DFT results

According to TPSS, Hf3S8Sn [P2, no. 3] has a directional harmonic mean hole mass ⟨1/mh*⟩⁻¹ of 0.382 mₑ.
According to r2SCAN+SOC, Ag2Cl6RbY [R-3, no. 148] (remark: doubtful) has a directional harmonic mean hole mass ⟨1/mh*⟩⁻¹ of 3.909 mₑ.
At the mTASK level, CsHSe [R3m, no. 160] shows a directional harmonic mean hole mass ⟨1/mh*⟩⁻¹ of 1.398 mₑ.
At the r2SCAN level, CsKPdH2 [R3m] shows a directional harmonic mean hole mass ⟨1/mh*⟩⁻¹ of 3.148 mₑ.
According to r2SCAN, BaBiO6SnTa [Cm, no. 8] (remark: doubtful) has a directional harmonic mean hole mass ⟨1/mh*⟩⁻¹ of 1.530 mₑ.
According to TASK, F8Ge2Ti [C2/m, no. 12] has a directional harmonic mean hole mass ⟨1/mh*⟩⁻¹ of 1.296 mₑ.
At the r2SCAN+rVV10 level, LuSSeTl [P-6m2, no. 187] shows a directional harmonic mean hole mass ⟨1/mh*⟩⁻¹ of 0.305 mₑ.
According to PBEsol+D3, K2LiNaTe4Zn2 [C222, no. 21] has a directional harmonic mean hole mass ⟨1/mh*⟩⁻¹ of 0.537 mₑ.